First-principles data

We ran DFT (PBEsol) on C at the P position (next to 4 Nb, 4 P and 1 Ta) in TaNbSi2P2 [P4mm] (substituted fraction x = 1/16) and found that its density of states within about 0.4 eV of the Fermi level is 0.235 states/eV per atom.
When Si at the As position in Pd3As [P1] (substituted fraction x = 1/8) is calculated with DFT (LDA), the density of states within about 0.4 eV of the Fermi level is 0.455 states/eV per atom.
When Zn at the Cu position (5-fold site) in Sr2Cu3InSn4 [P-4m2] (substituted fraction x = 1/12) is calculated with hybrid DFT (HSE06), the density of states within about 0.4 eV of the Fermi level is 0.257 states/eV per atom.
We ran BEEF-vdW on Ba3OsRu2Rh3P6 [F222] and found that its density of states within about 0.4 eV of the Fermi level is 0.395 states/eV per atom.
We ran hybrid DFT (HSE06) on Co6Ni4ZnSi19 [C2] and found that its density of states within about 0.4 eV of the Fermi level is 0.215 states/eV per atom.
When a neutral interstitial C atom in YCu4Ga8 [C2/m] (cell size N_atoms = 26) is calculated with r2SCAN+D3(BJ), the density of states within about 0.4 eV of the Fermi level is 0.247 states/eV per atom.
When TaTi2O6 [P42/mnm] is calculated with PBEsol+SOC, the density of states within about 0.4 eV of the Fermi level is 0.468 states/eV per atom, the largest spin moment on one atom is 0.386 μB and the largest orbital moment on one atom, in size is 0.023 μB.
We ran DFT (r2SCAN) on a neutral Sc vacancy (14-fold site) in Sc4Rh2PtGa [R-3m] (32-atom cell) and found that its density of states within about 0.4 eV of the Fermi level is 0.495 states/eV per atom.
We ran OFR2 on W at the Cr position in CrFeIr2 [Pmm2] (substituted fraction x = 1/8) (remark: doubtful) and found that its density of states within about 0.4 eV of the Fermi level is 0.877 states/eV per atom, its spin polarisation near the Fermi level is -12.89 %, its net spin moment of the cell is 8.091 μB and its largest spin moment on one atom is 2.634 μB.
We ran optB88-vdW on a neutral N interstitial in CaPtAuAl2 [P4/nmm] (30-atom cell) and found that its density of states within about 0.4 eV of the Fermi level is 0.446 states/eV per atom.
We ran DFT (r2SCAN) on N at the O position in Ba3InO [Pm-3m] (12.5% N-doped) and found that its density of states within about 0.4 eV of the Fermi level is 0.778 states/eV per atom.
We ran SOGGA on a neutral Ag vacancy defect in AgGa7 [Fm-3m] (cell size N_atoms = 32) and found that its density of states within about 0.4 eV of the Fermi level is 0.398 states/eV per atom.